First-principles data

the gas-phase dissociative ionization e⁻ + CrCp(OH) → CrCp⁺ + OH + 2 e⁻; B2GP-PLYP-D3(BJ)//ωB97X-D3(BJ) (remark: not checked against measurements); 0 K thermochemical limit for the reaction: 10.73 eV
gas-phase dissociative ionization e⁻ + LaCl2(OSiMe3) → LaCl2 + OSiMe3⁺ (rearranged) + 2 e⁻; B2GP-PLYP-D3(BJ)//ωB97X-D3(BJ) (remark: not checked against measurements); 0 K thermochemical limit for the reaction: 11.68 eV
gas-phase ion-pair formation e⁻ + PMe2(OiPr) → PMe2⁻ + OiPr⁺ (rearranged) + e⁻; r2SCAN-D4//ωB97X-D3(BJ) (remark: not checked against measurements); 0 K thermochemical limit for the reaction: 8.60 eV
gas-phase dissociative ionization e⁻ + TaCl4(Me-amd) → TaCl3(Me-amd)⁺ + Cl + 2 e⁻, Me-amd: N,N'-dimethylacetamidinato; ωB97M-V//ωB97X-D3(BJ) (remark: not checked against measurements); 0 K thermochemical limit for the reaction: 9.86 eV
gas-phase ion-pair formation e⁻ + Sc(NH2)(OiPr)2 → Sc(OiPr)2⁺ + NH2⁻ + e⁻; ωB97M-V//ωB97X-D3(BJ) (remark: not checked against measurements); 0 K thermochemical limit for the reaction: 9.10 eV
gas-phase ion-pair formation e⁻ + Se(OH)(OtBu) → Se(OH)⁻ + OtBu⁺ (rearranged) + e⁻; ωB97M-V//ωB97X-D3(BJ) (remark: not checked against measurements); 0 K thermochemical limit for the reaction: 6.58 eV
pyridine⁺/Ru(CO)4⁻ ion-pair formation from gas-phase Ru(CO)4(py) by electron impact, e⁻ + Ru(CO)4(py) → Ru(CO)4⁻ + pyridine⁺ + e⁻, py: pyridine; PBE0-D3(BJ)//ωB97X-D3(BJ) (remark: not checked against measurements); 0 K thermochemical limit for the reaction: 8.08 eV
gas-phase dissociative electron attachment e⁻ + ZrCl3(hmds) → ZrCl3 + hmds⁻, hmds: bis(trimethylsilyl)amido; r2SCAN-D4//ωB97X-D3(BJ) (remark: not checked against measurements); 0 K thermochemical limit for the reaction: 1.98 eV
the gas-phase dissociative electron attachment e⁻ + Sc(NHMe)3 → Sc(NHMe)2 + NHMe⁻; PBE0-D3(BJ)//ωB97X-D3(BJ) (remark: not checked against measurements); 0 K thermochemical limit for the reaction: 3.57 eV
gas-phase dissociative electron attachment e⁻ + SnCl2(NHMe2) → SnCl(NHMe2) + Cl⁻; CCSD(T)//ωB97X-D3(BJ) (remark: not checked against measurements); 0 K thermochemical limit for the reaction: 0.65 eV
gas-phase dissociative electron attachment e⁻ + La(OEt)3 → La(OEt)2⁻ + OEt; B2GP-PLYP-D3(BJ)//ωB97X-D3(BJ) (remark: not checked against measurements; a structure keeps a stray imaginary mode); 0 K thermochemical limit for the reaction: 3.98 eV
gas-phase dissociative electron attachment e⁻ + W(CO)4(PMe3) → W(CO)3(PMe3)⁻ + CO; PBE0-D3(BJ)//ωB97X-D3(BJ) (remark: not checked against measurements); 0 K thermochemical limit for the reaction: 0.77 eV
gas-phase dissociative electron attachment e⁻ + SbMe2Ph → SbMePh + CH3⁻; CCSD(T)//ωB97X-D3(BJ) (remark: not checked against measurements); 0 K thermochemical limit for the reaction: 2.40 eV
the gas-phase dissociative ionization e⁻ + GaMe2(iPr-amd) → GaMe2⁺ + iPr-amd + 2 e⁻, iPr-amd: N,N'-diisopropylacetamidinato; ωB97M-V//ωB97X-D3(BJ) (remark: not checked against measurements); 0 K thermochemical limit for the reaction: 10.16 eV
gas-phase dissociative ionization e⁻ + AcOtBu → tBu⁺ + OAc + 2 e⁻, parent molecule: tert-butyl acetate; CCSD(T)//ωB97X-D3(BJ); 0 K thermochemical limit for the reaction: 10.64 eV
gas-phase dissociative ionization e⁻ + Y(NH2)(OEt)2 → Y(NH2)(OEt)⁺ + OEt + 2 e⁻; PBE0-D3(BJ)//ωB97X-D3(BJ) (remark: not checked against measurements; a structure keeps a stray imaginary mode); 0 K thermochemical limit for the reaction: 9.96 eV
gas-phase ion-pair formation e⁻ + MnCp(CO)(CNMe) → MnCp(CNMe)⁻ + CO⁺ + e⁻, CNMe: methyl isocyanide; B2GP-PLYP-D3(BJ)//ωB97X-D3(BJ) (remark: not checked against measurements; a ground state's spin is unsure; spin-contaminated; an electronic state is unsure); 0 K thermochemical limit for the reaction: 15.02 eV
the gas-phase dissociative ionization e⁻ + VCl3(OSiMe3) → VCl2(OSiMe3)⁺ + Cl + 2 e⁻; ωB97M-V//ωB97X-D3(BJ) (remark: not checked against measurements); 0 K thermochemical limit for the reaction: 11.38 eV
gas-phase dissociative ionization e⁻ + SeCl(OtBu) → SeCl + OtBu⁺ (rearranged) + 2 e⁻; CCSD(T)//ωB97X-D3(BJ) (remark: not checked against measurements); 0 K thermochemical limit for the reaction: 8.42 eV
gas-phase dissociative ionization e⁻ + AuMe(PF3) → Au(PF3) + CH3⁺ + 2 e⁻; CCSD(T)//ωB97X-D3(BJ) (remark: not checked against measurements); 0 K thermochemical limit for the reaction: 13.15 eV
gas-phase dissociative ionization e⁻ + Zr(NMe2)3(O2CH) → Zr(NMe2)3⁺ + O2CH + 2 e⁻; B2GP-PLYP-D3(BJ)//ωB97X-D3(BJ) (remark: not checked against measurements); 0 K thermochemical limit for the reaction: 11.00 eV
gas-phase ion-pair formation e⁻ + SnCl2(NMe2) → SnCl2⁻ + NMe2⁺ (rearranged) + e⁻; PBE0-D3(BJ)//ωB97X-D3(BJ) (remark: not checked against measurements); 0 K thermochemical limit for the reaction: 5.33 eV
electron ionization of gaseous WF4(NH2) with neutral loss of WF4 to leave NH2⁺ and 2 free electrons; CCSD(T)//ωB97X-D3(BJ) (remark: not checked against measurements); 0 K thermochemical limit for the reaction: 14.67 eV
gas-phase dissociative electron attachment e⁻ + FeCp(OH) → Fe(OH)⁻ + Cp; CCSD(T)//ωB97X-D3(BJ) (remark: not checked against measurements); 0 K thermochemical limit for the reaction: 2.61 eV
gas-phase dissociative ionization e⁻ + ScCl3(PMe3) → ScCl3 + PMe3⁺ + 2 e⁻; r2SCAN-D4//ωB97X-D3(BJ) (remark: not checked against measurements); 0 K thermochemical limit for the reaction: 9.11 eV
the gas-phase ion-pair formation e⁻ + Cr(C6H6)(CO)3 → Cr(CO)3⁻ + C6H6⁺ + e⁻; B2GP-PLYP-D3(BJ)//ωB97X-D3(BJ) (remark: not checked against measurements; the double hybrid and the other functionals disagree; a ground state's spin is unsure); 0 K thermochemical limit for the reaction: 12.42 eV
the gas-phase dissociative ionization e⁻ + SbCl2(NiPr2) → SbCl(NiPr2) + Cl⁺ + 2 e⁻; PBE0-D3(BJ)//ωB97X-D3(BJ) (remark: not checked against measurements); 0 K thermochemical limit for the reaction: 16.48 eV
gas-phase dissociative electron attachment e⁻ + SeCl(NHtBu) → Se(NHtBu) + Cl⁻; B2GP-PLYP-D3(BJ)//ωB97X-D3(BJ) (remark: not checked against measurements); 0 K thermochemical limit for the reaction: -1.03 eV
gas-phase ion-pair formation e⁻ + Se(NEt2)(OH) → Se(NEt2)⁺ + OH⁻ + e⁻; r2SCAN-D4//ωB97X-D3(BJ) (remark: not checked against measurements); 0 K thermochemical limit for the reaction: 8.31 eV
gas-phase dissociative ionization e⁻ + Cu(acac)(C2Me2) → Cu(C2Me2) + acac⁺ (rearranged) + 2 e⁻, C2Me2: 2-butyne, acac: acetylacetonato; B2GP-PLYP-D3(BJ)//ωB97X-D3(BJ) (remark: not checked against measurements); 0 K thermochemical limit for the reaction: 13.15 eV
gas-phase dissociative ionization e⁻ + PtMe3(NH2) → PtMe3⁺ + NH2 + 2 e⁻; PBE0-D3(BJ)//ωB97X-D3(BJ) (remark: not checked against measurements); 0 K thermochemical limit for the reaction: 9.00 eV
the gas-phase ion-pair formation e⁻ + Ti(OMe)4(AsH3) → Ti(OMe)4⁻ + AsH3⁺ + e⁻; PBE0-D3(BJ)//ωB97X-D3(BJ) (remark: not checked against measurements); 0 K thermochemical limit for the reaction: 9.49 eV